DFT results

N2TeSe2 (space group C2/m) | r2SCAN+rVV10 (remark: has imaginary modes) | largest imaginary phonon frequency -19 cm^-1 | highest phonon frequency ω_max 2398 cm^-1
trigonal lutetium(III) hydride | r2SCAN meta-GGA (remark: has imaginary modes) | largest imaginary phonon frequency -448 cm^-1